an extra Ir atom in amorphous Ru37Ta37N26, relaxed from the largest voids, mean over sites by PBEsol on r2SCAN geometries (remark: not checked against measurements; a learned potential made the glass) -> solution energy (against bulk Ir) 0.93 eV
the reaction Al(C2H5)3Cl* → Al(C2H5)2Cl* + C2H5* on Al-terminated Al3Ta(110) by harmonic transition-state theory on r2SCAN+rVV10//rev-vdW-DF2 (remark: the same calculation in rev-vdW-DF2 missed its lab check on barriers; only an estimate, as no saddle converged) -> log10 of the forward rate constant in s⁻¹ (200 °C) 7.4, log10 of the forward rate constant in s⁻¹ (300 °C) 8.4, log10 of the forward rate constant in s⁻¹ (400 °C) 9.1, log10 of the backward rate constant in s⁻¹ (300 °C, per site at unit coverages) 2.7
the Cu vacancy on fcc Cu(331), ideal cut by RPBE + transition-state theory with r2SCAN vibrations (remark: the same calculation in r2SCAN missed its lab check on pure metals' adatoms) -> log10 of the defect's own diffusion coefficient in cm²/s at 300 °C (along [-110]) -7.0, log10 of the surface mass-transport diffusivity δD in cm³/s at 100 °C (along [-110]) -20.8, log10 of the surface mass-transport diffusivity δD in cm³/s at 300 °C (along [-110]) -17.1, log10 of the surface mass-transport diffusivity δD in cm³/s at 400 °C (along [-110]) -16.1
InGaZnO4 with an amorphous structure, Zn atom (neighbours O at 2.07, 2.08, 2.10 and 2.15 Å; H at 1.65 Å; nearest metal Zn at 2.74 Å; 1.65 Å from the defect) at an O vacancy holding one H (charge 0; as H on metal; the missing O was bonded to 1 In and 3 Zn; nearest metals In at 1.6 Å, Zn at 2.2 Å, Zn at 2.3 Å, Zn at 3.0 Å and In at 3.2 Å) by HSE06 on r2SCAN geometries (remark: a learned potential made the glass; it may ionize in a larger cell; this form is never the stable one in HSE06) -> net s spin on the atom (in its PAW sphere) 0.049 electrons, net p spin on the atom (in its PAW sphere) 0.033 electrons, net d spin on the atom (in its PAW sphere) 0.007 electrons
alpha-quartz silicon(IV) oxide [P3221, #154], gold atom occupying a silicon lattice site, net spin moment: 1 μB for charge 0, 0 μB for charge -1 by DFT (r2SCAN) -> mass-weighted displacement ΔQ between the charge states (0/-1) 2.36 amu^½ Å, largest displacement of an atom between the charge states (0/-1) 0.17 Å
gaseous triethoxoantimony (Sb(OEt)3), O atom (bonded to C and Sb; one of 3 alike), isolated-molecule calculation by r2SCAN+rVV10 -> bond length O-C 1.43 Å, bond length O-Sb 1.94 Å
Hf0.5Zr0.5O2/SiO2 gate stack on Si(001), Zr atom (bonded to 6 O at 1.97 to 2.21 Å; 4.9 Å into the amorphous Hf0.5Zr0.5O2 from the SiO2/Hf0.5Zr0.5O2 interface nearest the channel's upper face) in a stack by PBEsol ΔSCF on HSE06 geometries (remark: atoms' shifts narrowly missed their lab check; one small model of the interface; a final state kept from drawing electrons into an empty level) -> core-level Zr 3d binding-energy shift (relative to the mean line inside the amorphous Hf0.5Zr0.5O2) -0.03 eV, initial-state part of the Zr 3d shift (relative to the mean line inside the amorphous Hf0.5Zr0.5O2) 0.00 eV, final-state (screening) part of the Zr 3d shift (relative to the mean line inside the amorphous Hf0.5Zr0.5O2) -0.03 eV
Mo(PhEt)2 adsorbed on Mo(110) precovered with 9.1 NH per nm², 1.75 nm² cell, PhEt: ethylbenzene by r2SCAN+rVV10//rev-vdW-DF2 (remark: the same calculation in rev-vdW-DF2 missed its lab check on clean surfaces; the program warned about an electronic state; it binds differently on the clean surface) -> change in adsorption energy from the clean surface (positive if weaker) 1.45 eV
Si(001)-(2×1)-H surface, one P atom located just below the surface reaction site, reaction BH3(g) + H* → BH2* + H2(g) (exchange with a surface group; the two bonds swap partners) at a surface Si atom, 2.36 nm² surface cell by r2SCAN+rVV10 (remark: the saddle covers only a later part of the step) -> zero-point correction to the activation barrier (from the adsorbed state) -0.16 eV, zero-point correction to the transition-state energy (relative to the separated reactants) -0.03 eV
a-InGaZnO (In:Ga:Zn = 2:1:1), O atom (bonded to 1 In and 3 Zn; 3.14 Å from the defect) at interstitial H (charge +1; as a hydroxyl; nearest metals In at 2.6 Å, In at 2.8 Å, Ga at 2.8 Å, In at 2.9 Å and Ga at 3.1 Å) by DFT (r2SCAN) (remark: not checked against measurements; a learned potential made the glass; without the cell's charged background, about 0.2 eV higher per unit of positive charge; with the core hole its sign may differ) -> initial-state O 1s binding-energy shift (relative to its element's mean in the defect-free film) 0.24 eV, initial-state O 1s binding-energy shift (relative to the same atom without the defect) 0.04 eV
the gas-phase dissociation SnH(SiH3)⁻ → SnH + SiH3⁻ by ωB97M-V//ωB97X-D3(BJ) (remark: not checked against measurements) -> dissociation energy at 0 K 2.30 eV
alpha-Al2O3 [R-3c], N on O's site next to a vacancy of Al, charge -3, spin 1/2, about C1 symmetry, nucleus: Al with 6 O at 1.91 to 1.92 Å, part of the defect, 3.71 Å from the atom with the most spin by PBEsol on HSE06 geometries (remark: the isotropic part lacks core polarization) -> isotropic ²⁷Al hyperfine coupling a -0.36 MHz, axial ²⁷Al hyperfine coupling b (A∥ = a + 2b) 0.40 MHz
reaction CrOF2(g) → CrF2(g) + O(g) by PBE0-D3(BJ)//ωB97X-D3(BJ) (remark: not checked against measurements) -> bond dissociation energy at 0 K 4.62 eV
gas-phase DEA reaction GeF2I2 + e⁻ → GeFI2 + F⁻ by r2SCAN-D4//ωB97X-D3(BJ) (remark: not checked against measurements) -> thermochemical threshold energy at 0 K 1.56 eV
aqueous conversion of [Ga(NH2OH)(OH)(H2O)4]²⁺ (octahedral, singlet, ligand bound by 1 O on N, protonated at amine N) to [Ga(NH2OH)(OH)(H2O)3]²⁺ (trigonal bipyramidal, singlet, ligand bound by 1 O on N, protonated at amine N), balanced by liquid water; ligand, in any protonation state: hydroxylamine by PBE0-D3(BJ)/SMD//B3LYP-D4 with no outer waters (remark: not checked against measurements) -> standard Gibbs energy change at 25 °C 21.2 kJ/mol
beta-trisilicon tetranitride, carbon interstitial defect, total magnetic moment 1 μB for q = -3 and 0 μB for q = -4, metastable configuration at q = -3 by HISS (remark: one charge is never the lowest (negative U); the same atoms are lower as another defect; an unsure charge correction; such values missed their lab check) -> emission width at 0 K (hole capture at charge -4) 0.71 eV
In-doped β-Ga2O3 (C2/m, 2.5% of Ga sites substituted, 9.5×10²⁰ cm⁻³), periodically repeated neutral dopants, site with 6 O neighbors, r2SCAN lattice constants of the pristine host, no SOC by TASK on r2SCAN geometries (remark: not checked against measurements) -> band velocity relative to the undoped band's (corrected for the array's band folding, conduction band, at the level that one electron per dopant would reach) 1, spectral weight kept by the unfolded band (conduction band, at the level that one electron per dopant would reach) 99 %, share of the band on In (conduction band, at the level that one electron per dopant would reach) 1.7 %, share of the band on the replaced atom before doping (conduction band, at the level that one electron per dopant would reach) 1.3 %
second activated complex formed as water breaks the Si–N bond of Si(NH2)F2-NHSiH3 (a cluster mimicking silicon nitride) with the help of H3PO4 in an aqueous medium, 3 further explicit waters, etchant at 1 mol/L, associative path; at this point: Si-O forms by ωB97M-V/SMD//B3LYP-D4 -> Si-N Wiberg bond order (bond to the leaving group) 0.72, intrinsic atomic orbital charge on the central Si 1.91 e, intrinsic atomic orbital charge on the leaving N -1.18 e, Si-O Wiberg bond order (forming bond) 0.07
Li + Br system (two neutral atoms in free space), lowest-lying state found, central collision (b = 0), energy in the centre-of-mass frame by scalar-relativistic ωB97M-V (remark: not checked against measurements) -> distance of closest approach (at 1 eV) 1.458 Å, distance of closest approach (at 3 eV) 1.385 Å, distance of closest approach (at 10 eV) 1.218 Å, distance of closest approach (at 30 eV) 0.971 Å, distance of closest approach (at 100 eV) 0.681 Å, distance of closest approach (at 300 eV) 0.477 Å
Ga2O3 with an amorphous structure, H atom (neighbours Ga at 1.55 Å (which has 4 O); nearest O at 2.61 and 2.65 Å) at an O vacancy holding one H (charge 0; as H on metal; the missing O was bonded to 3 Ga; nearest metals Ga at 1.7 Å, Ga at 1.9 Å, Ga at 2.5 Å, Ga at 3.3 Å and Ga at 3.3 Å) by DFT (r2SCAN) (remark: not checked against measurements; a learned potential made the glass; this form is never the stable one in HSE06) -> isotropic ¹H hyperfine coupling 116 MHz, principal ¹H hyperfine value (smallest in size) 109 MHz, principal ¹H hyperfine value (middle in size) 111 MHz, principal ¹H hyperfine value (largest in size) 127 MHz
Si–O bond cleavage in Si(OSiH3)2(OH)-OSiH3 (a cluster model of SiO2) by F⁻ in aqueous solution, plus 3 explicit H2O, etchant conc. 1 M, proceeding associatively by LC-ωPBE-D3(BJ)/SMD//B3LYP-D4 (remark: this method missed its lab check; the change with temperature is unreliable) -> log10 of the Eyring rate per bond in s⁻¹ (80 °C, 1 mol/L of etchant) -1.6
δ-ZnCl2 (100) slab, ligand transfer Cl* + Al(CH3)3 → CH3* + AlCl(CH3)2, which hands CH3 to a top Zn atom (originally bonded to 4 Cl), 1.82 nm² surface cell by r2SCAN+rVV10 -> zero-point correction to the activation barrier (from the adsorbed state) 0.05 eV, zero-point correction to the transition-state energy (relative to the separated reactants) 0.09 eV, zero-point correction to the adsorption energy before reaction 0.04 eV, zero-point correction to the reaction energy (from the separated reactants to the separated products) 0.02 eV
SiMe3(OMe) adsorbed on bare cubic TaN(100), distorted, molecular adsorption, coverage 0.65 nm⁻² by vdW-DF2 (remark: the thin slab distorts; the surface is metastable, as it has a lower form; at best metastable, as a reacted form is lower in r2SCAN+rVV10) -> shortest bond from adsorbate O to surface Ta 2.44 Å
gas-phase dissociative ionization e⁻ + W(OMe)2 → W(OMe) + OCH3⁺ (rearranged) + 2 e⁻ by B2GP-PLYP-D3(BJ)//ωB97X-D3(BJ) (remark: not checked against measurements; a ground state's spin is unsure) -> thermochemical threshold energy at 0 K 12.55 eV